First-principles data

[r²SCAN] alpha-Ge(111) surface, 13.1 Å film, hydrogen-capped (remark: doubtful: it includes the strain energy of another functional's geometry): E_surf with the bulk solid and H₂ molecules as reference states = 0.315 J/m²